| Compound | Symmetry | System | Theory | Result |
|---|---|---|---|---|
| HfSnS3Te | Cm | - | optB86b-vdW | DOS within ~0.4 eV of EF 0.118 states/eV per atom |
| Hf5Co2Au | No. 140 | Hf_i[0], 32-atom cell | DFT (LDA) | DOS within ~0.4 eV of EF 0.932 states/eV per atom |
| FeCo5Ni12 | No. 65 | - | HSE12 | DOS within ~0.4 eV of EF 0.268 states/eV per atom; degree of spin polarisation around EF -21.66 %; highest spin magnetic moment among all atomic sites 3.423 μB |
| Ta2NbRu3 | P4/mmm | Sn substituting for Nb, 1 in 4 | revTPSS | DOS within ~0.4 eV of EF 0.915 states/eV per atom |